Relaxed structures from a DFT study of SiH2I2 adsorbed on Ni-terminated δ-Ni2Si(100) (axes b < a < c) precovered with 13.4 Si per nm²

They can include metastable forms and reference structures, such as a clean host or a free molecule. Learned potentials proposed many of the starting structures, and made any amorphous part.

A slab (H2I2Ni48Si39), relaxed in rev-vdW-DF2 with the first 32 atoms held:
91
Lattice="10.2355 0 0 -0.551 10.2207 0 0 0 27.5" pbc="T T F"
Ni 0.311 1.679 6
Ni 7.85 4.234 6
Ni 5.154 6.789 6
Ni 2.457 9.344 6
Ni 4.737 0.949 6.646
Ni 2.041 3.504 6.646
Ni 9.58 6.059 6.646
Ni 6.883 8.614 6.646
Si 9.008 0.055 6.872
Si 6.311 2.61 6.872
Si 3.615 5.165 6.872
Si 0.918 7.72 6.872
Si 2.542 1.332 7.232
Si -0.155 3.887 7.232
Si 7.384 6.443 7.232
Si 4.687 8.998 7.232
Ni 8.507 2.226 7.459
Ni 5.81 4.782 7.459
Ni 3.114 7.337 7.459
Ni 0.417 9.892 7.459
Ni 6.777 0.401 8.104
Ni 4.081 2.956 8.104
Ni 1.384 5.511 8.104
Ni 8.923 8.067 8.104
Ni 0.762 2.154 8.508
Ni 8.3 4.709 8.508
Ni 5.604 7.264 8.508
Ni 2.907 9.819 8.508
Ni 9.268 0.329 9.154
Ni 6.571 2.884 9.154
Ni 3.874 5.439 9.154
Ni 1.178 7.994 9.154
Si 5.006 1.228 9.307
Si 2.3 3.785 9.296
Si 9.845 6.335 9.316
Si 7.145 8.896 9.292
Si 8.762 2.507 9.7
Si 6.087 5.048 9.696
Si 3.385 7.597 9.732
Si 0.659 10.18 9.712
Ni 2.806 1.618 9.886
Ni 0.09 4.152 9.932
Ni 7.646 6.715 9.913
Ni 4.953 9.275 9.909
Ni 1.851 5.969 10.589
Ni 9.37 8.59 10.64
Ni 7.275 0.936 10.669
Ni 4.591 3.476 10.671
Ni 2.394 9.316 11.004
Ni 0.179 1.596 11.135
Ni 5.114 6.649 11.117
Ni 7.733 4.093 11.194
Ni 6.854 8.591 11.545
Ni 4.668 0.902 11.553
Ni 2.026 3.435 11.553
Ni 9.505 6.019 11.591
Si 0.838 7.631 11.91
Si 3.544 5.072 12.037
Si 2.449 1.247 12.099
Si 6.205 2.528 12.087
Si 7.3 6.397 12.139
Si 4.63 8.932 12.148
Si 8.388 10.197 12.104
Si -0.192 3.814 12.18
Ni 3.05 7.349 12.422
Ni 0.448 9.792 12.576
Ni 8.531 2.181 12.831
Ni 5.747 4.803 12.829
Ni 6.651 0.312 13.044
Ni 1.343 5.413 13.032
Ni 3.946 2.738 13.186
Ni 8.765 7.988 13.224
Si 7.825 4.238 13.712
Si 4.925 6.706 13.84
Si 0.219 1.456 13.868
Si 6.652 8.46 14.044
Si 2.171 9.042 14.037
Si 4.463 0.605 14.06
Si 1.872 3.291 14.052
Si 9.51 5.971 14.097
Si 7.124 1.998 14.667
Si 2.69 6.779 14.693
Si -0.257 9.363 14.794
Si 5.308 3.672 14.882
Si 1.14 5.151 15.454
Si 5.775 10.187 15.526
I 7.187 6.363 17.203
I 9.004 2.695 17.424
Si 8.786 4.949 18.42
H -0.116 5.602 18.382
H 8.278 4.762 19.803

A slab (H2I2Ni48Si39), relaxed in rev-vdW-DF2 with the first 32 atoms held:
91
Lattice="10.2355 0 0 -0.551 10.2207 0 0 0 27.5" pbc="T T F"
Ni 0.311 1.679 6
Ni 7.85 4.234 6
Ni 5.154 6.789 6
Ni 2.457 9.344 6
Ni 4.737 0.949 6.646
Ni 2.041 3.504 6.646
Ni 9.58 6.059 6.646
Ni 6.883 8.614 6.646
Si 9.008 0.055 6.872
Si 6.311 2.61 6.872
Si 3.615 5.165 6.872
Si 0.918 7.72 6.872
Si 2.542 1.332 7.232
Si -0.155 3.887 7.232
Si 7.384 6.443 7.232
Si 4.687 8.998 7.232
Ni 8.507 2.226 7.459
Ni 5.81 4.782 7.459
Ni 3.114 7.337 7.459
Ni 0.417 9.892 7.459
Ni 6.777 0.401 8.104
Ni 4.081 2.956 8.104
Ni 1.384 5.511 8.104
Ni 8.923 8.067 8.104
Ni 0.762 2.154 8.508
Ni 8.3 4.709 8.508
Ni 5.604 7.264 8.508
Ni 2.907 9.819 8.508
Ni 9.268 0.329 9.154
Ni 6.571 2.884 9.154
Ni 3.874 5.439 9.154
Ni 1.178 7.994 9.154
Si 5.001 1.223 9.299
Si 2.3 3.781 9.295
Si 9.842 6.334 9.299
Si 7.143 8.892 9.3
Si 8.765 2.498 9.737
Si 6.077 5.063 9.687
Si 3.371 7.61 9.736
Si 0.684 10.174 9.686
Ni 2.81 1.614 9.907
Ni 0.101 4.158 9.92
Ni 7.652 6.725 9.907
Ni 4.943 9.267 9.922
Ni 7.237 0.883 10.605
Ni 1.841 5.997 10.604
Ni 4.578 3.479 10.658
Ni 9.419 8.591 10.658
Ni 0.279 1.578 11.092
Ni 7.752 4.194 11.089
Ni 5.119 6.691 11.089
Ni 2.358 9.306 11.092
Ni 4.698 0.934 11.566
Ni 2.032 3.463 11.561
Ni 9.536 6.045 11.567
Ni 6.873 8.571 11.568
Si 6.243 2.552 12.007
Si 3.561 5.095 12.002
Si 0.847 7.663 12.009
Si 8.404 10.203 12.011
Si 2.479 1.265 12.131
Si 7.315 6.37 12.128
Si -0.184 3.856 12.17
Si 4.661 8.967 12.174
Ni 8.504 2.225 12.463
Ni 3.112 7.336 12.464
Ni 5.784 4.754 12.734
Ni 0.394 9.868 12.741
Ni 1.331 5.459 13.047
Ni 6.733 0.347 13.052
Ni 3.941 2.804 13.222
Ni 8.773 7.907 13.228
Si 0.099 1.522 13.92
Si 7.693 4.007 13.934
Si 4.934 6.619 13.932
Si 2.305 9.123 13.922
Si 1.821 3.327 14.05
Si 4.572 0.719 14.066
Si 9.411 5.821 14.066
Si 6.655 8.431 14.065
Si 8.028 1.712 14.705
Si 2.618 6.818 14.694
Si -0.274 9.175 14.847
Si 5.132 4.065 14.85
Si 6.469 0.073 15.471
Si 1.071 5.175 15.472
H 3.39 8.801 16.932
I 2.401 1.423 17.236
Si 2.631 9.445 18.039
I 0.771 7.974 18.658
H 3.474 9.677 19.241

A slab (H2I2Ni48Si39), relaxed in rev-vdW-DF2 with the first 32 atoms held:
91
Lattice="10.2355 0 0 -0.551 10.2207 0 0 0 27.5" pbc="T T F"
Ni 0.311 1.679 6
Ni 7.85 4.234 6
Ni 5.154 6.789 6
Ni 2.457 9.344 6
Ni 4.737 0.949 6.646
Ni 2.041 3.504 6.646
Ni 9.58 6.059 6.646
Ni 6.883 8.614 6.646
Si 9.008 0.055 6.872
Si 6.311 2.61 6.872
Si 3.615 5.165 6.872
Si 0.918 7.72 6.872
Si 2.542 1.332 7.232
Si -0.155 3.887 7.232
Si 7.384 6.443 7.232
Si 4.687 8.998 7.232
Ni 8.507 2.226 7.459
Ni 5.81 4.782 7.459
Ni 3.114 7.337 7.459
Ni 0.417 9.892 7.459
Ni 6.777 0.401 8.104
Ni 4.081 2.956 8.104
Ni 1.384 5.511 8.104
Ni 8.923 8.067 8.104
Ni 0.762 2.154 8.508
Ni 8.3 4.709 8.508
Ni 5.604 7.264 8.508
Ni 2.907 9.819 8.508
Ni 9.268 0.329 9.154
Ni 6.571 2.884 9.154
Ni 3.874 5.439 9.154
Ni 1.178 7.994 9.154
Si 5 1.223 9.298
Si 2.301 3.78 9.298
Si 9.842 6.334 9.297
Si 7.143 8.892 9.298
Si 8.767 2.497 9.738
Si 6.076 5.064 9.686
Si 3.369 7.61 9.738
Si 0.685 10.174 9.683
Ni 2.809 1.613 9.91
Ni 0.102 4.157 9.919
Ni 7.652 6.725 9.904
Ni 4.942 9.267 9.922
Ni 7.236 0.883 10.601
Ni 1.84 5.995 10.602
Ni 4.576 3.481 10.659
Ni 9.422 8.593 10.661
Ni 0.281 1.57 11.098
Ni 7.75 4.196 11.087
Ni 5.118 6.689 11.091
Ni 2.352 9.308 11.099
Ni 4.698 0.936 11.566
Ni 2.032 3.461 11.566
Ni 9.535 6.045 11.563
Ni 6.87 8.569 11.563
Si 6.243 2.552 12.004
Si 3.559 5.094 12.005
Si 0.846 7.662 12.012
Si 8.404 10.201 12.008
Si 2.479 1.263 12.137
Si 7.313 6.368 12.124
Si -0.185 3.856 12.168
Si 4.659 8.969 12.173
Ni 8.503 2.227 12.455
Ni 3.112 7.334 12.459
Ni 5.782 4.753 12.735
Ni 0.395 9.866 12.764
Ni 6.737 0.349 13.043
Ni 1.328 5.459 13.046
Ni 3.941 2.801 13.234
Ni 8.767 7.905 13.219
Si 0.099 1.531 13.914
Si 7.694 4.006 13.933
Si 4.934 6.617 13.933
Si 2.313 9.123 13.925
Si 4.581 0.712 14.068
Si 1.82 3.334 14.057
Si 9.41 5.822 14.06
Si 6.654 8.435 14.063
Si 8.03 1.71 14.696
Si 2.617 6.821 14.691
Si -0.31 9.163 14.848
Si 5.136 4.077 14.855
Si 6.476 0.075 15.468
Si 1.069 5.185 15.473
I 2.472 1.23 17.24
H 0.769 8.449 17.705
I 3.964 7.998 18.044
Si 1.861 9.24 18.331
H 1.661 9.464 19.785

A slab (H2I2Ni48Si39), relaxed in rev-vdW-DF2 with the first 32 atoms held:
91
Lattice="10.2355 0 0 -0.551 10.2207 0 0 0 27.5" pbc="T T F"
Ni 0.311 1.679 6
Ni 7.85 4.234 6
Ni 5.154 6.789 6
Ni 2.457 9.344 6
Ni 4.737 0.949 6.646
Ni 2.041 3.504 6.646
Ni 9.58 6.059 6.646
Ni 6.883 8.614 6.646
Si 9.008 0.055 6.872
Si 6.311 2.61 6.872
Si 3.615 5.165 6.872
Si 0.918 7.72 6.872
Si 2.542 1.332 7.232
Si -0.155 3.887 7.232
Si 7.384 6.443 7.232
Si 4.687 8.998 7.232
Ni 8.507 2.226 7.459
Ni 5.81 4.782 7.459
Ni 3.114 7.337 7.459
Ni 0.417 9.892 7.459
Ni 6.777 0.401 8.104
Ni 4.081 2.956 8.104
Ni 1.384 5.511 8.104
Ni 8.923 8.067 8.104
Ni 0.762 2.154 8.508
Ni 8.3 4.709 8.508
Ni 5.604 7.264 8.508
Ni 2.907 9.819 8.508
Ni 9.268 0.329 9.154
Ni 6.571 2.884 9.154
Ni 3.874 5.439 9.154
Ni 1.178 7.994 9.154
Si 4.999 1.224 9.298
Si 2.301 3.781 9.298
Si 9.842 6.334 9.297
Si 7.143 8.892 9.297
Si 8.766 2.497 9.738
Si 6.078 5.062 9.685
Si 3.37 7.611 9.738
Si 0.684 10.175 9.683
Ni 2.808 1.614 9.91
Ni 0.101 4.156 9.921
Ni 7.652 6.725 9.904
Ni 4.943 9.268 9.919
Ni 7.235 0.882 10.602
Ni 1.84 5.995 10.601
Ni 4.577 3.479 10.659
Ni 9.421 8.594 10.661
Ni 0.281 1.572 11.098
Ni 7.752 4.193 11.091
Ni 5.121 6.687 11.087
Ni 2.35 9.309 11.098
Ni 4.695 0.938 11.566
Ni 2.03 3.464 11.566
Ni 9.535 6.044 11.563
Ni 6.871 8.569 11.563
Si 6.243 2.551 12.005
Si 3.56 5.094 12.004
Si 0.846 7.663 12.008
Si 8.403 10.201 12.012
Si 2.476 1.266 12.137
Si 7.313 6.367 12.123
Si -0.182 3.857 12.173
Si 4.657 8.966 12.168
Ni 8.504 2.224 12.458
Ni 3.114 7.333 12.455
Ni 5.782 4.752 12.735
Ni 0.392 9.868 12.765
Ni 6.728 0.343 13.046
Ni 1.334 5.469 13.042
Ni 3.933 2.808 13.235
Ni 8.77 7.902 13.219
Si 0.098 1.524 13.925
Si 7.69 4.005 13.933
Si 4.934 6.621 13.933
Si 2.321 9.124 13.913
Si 4.58 0.72 14.057
Si 1.812 3.335 14.068
Si 9.412 5.82 14.063
Si 6.655 8.432 14.06
Si 8.018 1.703 14.691
Si 2.623 6.833 14.696
Si -0.271 9.124 14.849
Si 5.143 4.07 14.855
Si 6.468 0.069 15.474
Si 1.075 5.194 15.467
I 2.411 1.266 17.248
H 9.143 10.194 17.664
I 9.096 3.139 18.043
Si 0.193 1.091 18.314
H 0.412 0.88 19.768
